First-principles data

At the DFT (r2SCAN) level, PtTl$_3$ (P6$_3$22) shows a theoretical density of 11.85 g/cm^3, an energy above the lowest-energy combination of other phases of 49 meV atom⁻¹, a cohesive energy of the solid of 3.03 eV/atom and a D(E$_F$) of 0.47 per eV per atom.

At the DFT (r2SCAN) level, CaCuIn$_5$ (P4/mmm) shows a theoretical density of 6.81 g/cm^3, an energy above the lowest-energy combination of other phases of 34 meV atom⁻¹, a cohesive energy of the solid of 2.82 eV/atom and a D(E$_F$) of 0.38 per eV per atom.